We ran r2SCAN+rVV10 on an Cu adatom at a close-packed step on Cu(100) with Ag at alternate step-edge sites (remark: this method missed its lab check on barriers; the adatom is metastable, as it's lower once it enters or rearranges the surface; the added element's arrangement is assumed) and found that its upper-terrace diffusion barrier (hopping) is 0.623 eV, its diffusion barrier for hopping along the lower step edge is 0.492 eV, its energy barrier for an adatom at the upper step edge to hop down to the lower terrace is 0.907 eV, its ESB for a descending hop (descent transition state relative to terrace transition state) is 0.468 eV, its activation energy for step descent via the exchange mechanism, starting at the upper edge is 0.272 eV and its Schwoebel barrier for exchange at the step edge (descent saddle less terrace saddle) is -0.167 eV.
When manganese replacing niobium at the pure edge (1/2)⟨111⟩ dislocation in cubic niobium metal (Im-3m, No. 229) (dislocation with b = 1/2⟨111⟩ lying along ⟨112⟩ in the (110) slip plane, defect–image distance 8.0 Å along the line) is calculated with RPBE on PBEsol geometries (remark: the same calculation in r2SCAN missed its lab check in other metals), the segregation energy to the dislocation, sign chosen so that positive means attraction is 0.59 eV.